Calculations on a (100)-oriented surface of LiInO2 (lithium indium oxide) (I41/amd, #141) (10.8 Å slab) with HSE06@PBE yield an electron affinity of 3.35 eV.
Calculations on a (11-20)-oriented surface of LiInTe2 (lithium indium telluride) (P3m1, #156) (4.5 Å slab) with GGA-PBEsol yield an electron affinity of 3.68 eV.
With SCAN, we obtain for the (110) surface of 3C-SiC (F-43m) (9.2 Å film, hydrogen-capped) an electron affinity of 2.87 eV.
Calculations on a freestanding sheet of BiSbSe3 (R3m, #160) (layer count 2) with HSE (remark: doubtful) yield an electron affinity of 4.89 eV.
With GGA-PBEsol, we obtain for the AlB2N3 (11-20) surface (P3m1, #156) (8.2 Å slab) an electron affinity of 3.07 eV.
With GGA-PBE, we obtain for the ZnGePAs (11-20) surface (R3m, #160) (8.0 Å slab) an electron affinity of 4.66 eV.
With GGA-PBE, we obtain for the (11-20) surface of InGaNSb (P3m1) (3.9 Å film) an electron affinity of 3.24 eV.
Calculations on Si on the B site (SiB) in a sheet of BN (doped with 25% silicon) with HSEsol (remark: doubtful) yield an electron affinity of 3.25 eV.
Calculations on a (100)-oriented surface of ScNbO4 (scandium niobium oxide) (Pmn21, #31) (5.1 Å slab) with GGA-PBEsol yield an electron affinity of 3.49 eV.
Calculations on the GeSiO4 (001) surface (P2/c, #13) (9.3 Å slab) with GGA-PBE yield an electron affinity of 4.31 eV.
Calculations on a freestanding sheet of WSeTe (P63mc, #186) (1 monolayer) with GGA-PBE (remark: doubtful) yield an electron affinity of 3.08 eV.
With GGA-PBE, we obtain for the (110) surface of InN (F-43m) (10.6 Å film) an electron affinity of 4.74 eV. When InN (P63mc) is measured, the electron affinity is 5.7 eV.